Within DFT-r2SCAN, an adatom of silicon on the C54 TiSi₂(011) surface with silicon as the outermost layer (top atoms shifted to the lowest form found in the cut's own cell, with a the shortest axis and c the longest) (remark: this method missed its lab check on pure metals' adatoms; its lowest form is Si vacancy plus 2 × Si adatom; a lower path may exist; this form of the face wouldn't be stable in equilibrium) is found to have a migration energy Em for motion along [1̄00] of 1.10 eV, a ΔE_mig (∥ [1̄00], relative to lowest metastable state on path) of 0.67 eV, a migration energy barrier transverse to [1̄00] of 1.28 eV and a transition-state energy above the lowest-lying metastable state on the migration path across [1̄00] of 0.85 eV.

the gas-phase dissociative electron attachment e⁻ + norbornadiene → C7H7 (SMILES C1=CC2C=C[C]1C2) + H⁻ (parent molecule: bicyclo[2.2.1]hepta-2,5-diene) was studied in ωB97M-V//ωB97X-D3(BJ) (remark: not checked against measurements), where its thermodynamic threshold energy at 0 K equals 3.90 eV.

Within ωB97M-V//r²SCAN+rVV10, the reaction O-H* + Ru(tmm)(CO)3 → O-Ru(CO)3(tmm·H)* (Ru(tmm)(CO)3 = tricarbonyl(trimethylenemethane)ruthenium) at a full inhibitor layer of butanethiol (bound by BuSH + OH* → C4H9S* + H2O; 2.7 per nm²), less one molecule per cell, on a-TiO₂ with a surface OH coverage of 4.1 per nm² (lateral cell area: 1.46 nm²) (remark: not checked against measurements; one patch of a glass that a learned potential made) is found to have an apparent barrier (transition state vs. separated reactants) of 0.45 eV, an activation energy from the adsorbed state of 1.13 eV and a reaction energy to the adsorbed products, relative to the separated reactants of -1.08 eV.

The band of the symmetric N-C stretch of CH3 bonded to N (mixed with the rock of CH3 bonded to N; one mode per cell) at the reacting site after the step O-H* + SiMe2(NMe2)2 → O-SiMe2(NMe2)* + HNMe2 on SiO₂(101) (α-cristobalite, 4.9 single silanols/nm²) (lateral cell size 1.6 nm²) was studied in r²SCAN+rVV10 (remark: the product may have lower forms), where its mean length of the bonds involved in the stretch equals 1.469 Å, its longitudinal interatomic force constant (Cartesian IFC) of the bond equals 18.7 eV/Å² and its band composition (share of the assigned motion) equals 45 %.

Within r²SCAN+rVV10 on rescaled rev-vdW-DF2 geometries, atomic C on the Al/Sc-terminated Al3Sc(111) surface (1.1 C atoms/nm², most stable site) (remark: the same calculation in rev-vdW-DF2 missed its lab check on pure metals) is found to have a C adsorption energy relative to gas-phase CH₄ − 2 H₂ (negative = exothermic) of 1.94 eV.

Within r²SCAN+rVV10, the reaction FC6H4NH2 → C6H5FN* + H* (by N-H scission, opening one of the surface's Si-N bonds) on amorphous Si3N4 with 4.3 NH2 and 4.3 NH per nm² (1.16 nm² cell) (remark: not checked against measurements; its edge-sharing tetrahedra may be unusually reactive; one patch of a glass that a learned potential made; the slab has a lower form) is found to have a reaction energy to the adsorbed products, relative to the separated reactants of -0.74 eV.

The reaction H* + Br* → HBr(g) (recombinative desorption) at the two atoms of one dimer (Si-H and Ge-Br) on otherwise bare Si(001)-(2×1) (2.36 nm² slab cell) was studied in r²SCAN+rVV10 (remark: this method missed its lab check on barriers; a lower path may exist; no saddle was found), where its reaction barrier equals 2.50 eV.

the gas-phase oxidative addition MoCl4 + NH3 → MoH(NH2)Cl4 was studied in ωB97M-V//ωB97X-D3(BJ), where its quantum tunnelling correction factor at 100 °C from the Eckart model for the singlet pathway's highest transition state equals 2.3, its quantum tunnelling correction factor at 200 °C from the Eckart model for the singlet pathway's highest transition state equals 1.7, its quantum tunnelling correction factor at 300 °C from the Eckart model for the singlet pathway's highest transition state equals 1.4 and its quantum tunnelling correction factor at 400 °C from the Eckart model for the singlet pathway's highest transition state equals 1.3.